Calculated properties

Q: What does DFT-PBEsol give for a neutral O vacancy (site 1 of 2) in Cs3NbO8 (I-42m) (24-atom cell, from the pure elements)?
A: The defect formation energy is 0.06 eV.

Q: What does rMS-RPBEl give for neutral Vac_Pt (6-fold site) in CaCu5-type SrPt5 (36-atom host supercell, Sr-rich regime) (remark: doubtful: it includes the strain energy of another functional's geometry)?
A: The defect formation energy is 0.55 eV.

Task: estimate the DFT-PBEsol result for neutral Fe_Ti (site 3 of 3) in tetragonal ZrTi3Fe4 (P4/mmm) (32-atom host supercell, chemical potentials taken from the elemental phases).
Answer: defect formation energy 1.57 eV

Q: What does PET-OMat-S (machine-learned potential) give for neutral Al_Ag in rhombohedral Mg3Ag2Al7 (R-3m) (48-atom host supercell, chemical potentials taken from the elemental phases)?
A: The defect formation energy is 0.51 eV.

Task: estimate the AM05 result for neutral Vac_La (next to 10 Pt and 8 Zn) in orthorhombic La2Pt5Zn5 (Pmmm) (24-atom host supercell, chemical potentials taken from the elemental phases) (remark: doubtful: it includes the strain energy of another functional's geometry).
Answer: defect formation energy 5.54 eV

Task: estimate the DFT-PBEsol result for a neutral Al-on-Cr antisite in ZrCr2Al4 (I4/mmm) (28-atom cell, from the pure elements).
Answer: defect formation energy -0.02 eV

Q: What does DFT-HSE06 give for neutral Mo_Pd (next to 2 Mg, 2 Mo and 8 Pd) in tetragonal MgMoPd6 (P4/mmm) (32-atom host supercell, chemical potentials taken from the elemental phases) (remark: doubtful: it includes the strain energy of another functional's geometry)?
A: The defect formation energy is 0.97 eV.

Q: What does PET-MAD-S 1.6 (machine-learned potential) give for a neutral Zr-on-Bi antisite in HfZrBi (I4mm) (27-atom cell, from the pure elements)?
A: The defect formation energy is 1.02 eV.

Task: estimate the DFT-r2SCAN result for a neutral Cu vacancy in Ba2Cu2CoO2S2 (I4/mmm) (36-atom cell, from the pure elements).
Answer: defect formation energy -0.04 eV

Q: What does DFT-r2SCAN give for neutral Ru_Ga in trigonal Y6RuGa2 (P31m) (27-atom host supercell, chemical potentials taken from the elemental phases)?
A: The defect formation energy is 1.14 eV.

Task: estimate the DFT-r2SCAN result for a neutral Al vacancy (site 3 of 3) in La2Ag3GaAl4 (P-4m2) (30-atom cell, from the pure elements).
Answer: defect formation energy 1.54 eV

Q: What does rMS-RPBEl give for neutral Vac_Hf in tetragonal HfPt6Ag (P4/mmm) (32-atom host supercell, chemical potentials taken from the elemental phases) (remark: doubtful: it includes the strain energy of another functional's geometry)?
A: The defect formation energy is 6.18 eV.

Q: What does r2SCAN+D3(BJ) give for neutral As_i in cubic Y4AsSe3 (Pm-3m) (32-atom host supercell, chemical potentials taken from the elemental phases)?
A: The defect formation energy is 2.79 eV.

Q: What does DFT-PBEsol give for neutral Vac_Au in tetragonal Pd5AuIn2 (I4/mmm) (32-atom host supercell, chemical potentials taken from the elemental phases)?
A: The defect formation energy is 1.40 eV.

Q: What does DFT-PBEsol give for neutral Vac_Sn (site 2 of 2) in monoclinic PbCdSn2Se4 (P2/m) (32-atom host supercell, chemical potentials taken from the elemental phases)?
A: The defect formation energy is 1.02 eV.

Task: estimate the DFT (LDA) result for neutral Vac_As in tetragonal AgIn3As2Se2 (P-4m2) (32-atom host supercell, chemical potentials taken from the elemental phases).
Answer: defect formation energy 2.41 eV

Q: What does LAK give for neutral Vac_S (site 2 of 5) in orthorhombic Mg2Pb4S5Se (Pmm2) (24-atom host supercell, chemical potentials taken from the elemental phases) (remark: doubtful: it includes the strain energy of another functional's geometry)?
A: The defect formation energy is 2.59 eV.

Task: estimate the PET-MAD-S 1.6 (machine-learned potential) result for neutral Va_V in cubic VRu2Zn (Fm-3m) (32-atom host supercell, chemical potentials taken from the elemental phases).
Answer: defect formation energy 4.82 eV

Q: What does SG4 give for neutral Ge_Si (site 5 of 7) in monoclinic GeSi7C7Sn (Cm) (48-atom host supercell, chemical potentials taken from the elemental phases) (remark: doubtful: it includes the strain energy of another functional's geometry)?
A: The defect formation energy is 1.04 eV.

Q: What does DFT-HSE06 give for neutral Zn_Cd in monoclinic CdZn5S6 (Cm) (48-atom host supercell, chemical potentials taken from the elemental phases)?
A: The defect formation energy is -0.47 eV.

Task: estimate the DFT-r2SCAN result for a neutral S interstitial in TaNb4Se2S2 (C2/m) (27-atom cell, from the pure elements).
Answer: defect formation energy 2.99 eV

Q: What does DFT-HSE06 give for a neutral H vacancy in a sheet of YHBrI (36-atom cell, from the pure elements)?
A: The defect formation energy is 1.09 eV.

Task: estimate the vdW-DF-cx result for neutral N_i in orthorhombic Hf3N2O3 (Cmc21) (32-atom host supercell, chemical potentials taken from the elemental phases) (remark: doubtful: it includes the strain energy of another functional's geometry).
Answer: defect formation energy 1.06 eV

Q: What does r2SCAN+D3(BJ) give for neutral Vac_Pt in monoclinic TiPtS3Se (Cm) (36-atom host supercell, chemical potentials taken from the elemental phases)?
A: The defect formation energy is 3.13 eV.

Task: estimate the rMS-RPBEl result for neutral Na_i in trigonal NaBa3Ru2O9 (P-3m1) (30-atom host supercell, chemical potentials taken from the elemental phases) (remark: doubtful: it includes the strain energy of another functional's geometry).
Answer: defect formation energy 1.31 eV

Task: estimate the DFT-PBEsol result for neutral Vac_Zn in tetragonal SrCa2ZnN (P4/mmm) (30-atom host supercell, chemical potentials taken from the elemental phases).
Answer: defect formation energy 0.36 eV

Task: estimate the DFT-r2SCAN result for neutral In_Ag in rhombohedral Sc4Ag2InAl (R-3m) (32-atom host supercell, chemical potentials taken from the elemental phases).
Answer: defect formation energy -0.36 eV

Q: What does PET-MAD-S 1.6 (machine-learned potential) give for neutral H_i in tetragonal MgRhCu2 (P4/mmm) (32-atom host supercell, chemical potentials taken from the elemental phases)?
A: The defect formation energy is -0.28 eV.

Task: estimate the r2SCAN+SOC result for neutral Vac_Zn in tetragonal Zr2AuZn (P4/mmm) (32-atom host supercell, chemical potentials taken from the elemental phases) (remark: doubtful: it includes the strain energy of another functional's geometry).
Answer: defect formation energy 2.06 eV

Q: What does DFT (LDA) give for neutral Cd_Te (site 4 of 4) in rhombohedral CdZn3Te4 (R3m) (32-atom host supercell, chemical potentials taken from the elemental phases) (remark: doubtful: it includes the strain energy of another functional's geometry)?
A: The defect formation energy is 3.01 eV.

Q: What does DFT-PBEsol give for neutral Cd_Pb (site 2 of 3) in triclinic Pb3Cd3S5Se (P1) (24-atom host supercell, chemical potentials taken from the elemental phases)?
A: The defect formation energy is 0.13 eV.

Q: What does DFT (LDA) give for a neutral Am vacancy in Am (I4/mmm) (32-atom cell, from the pure elements) (remark: doubtful: it includes the strain energy of another functional's geometry)?
A: The defect formation energy is 1.10 eV.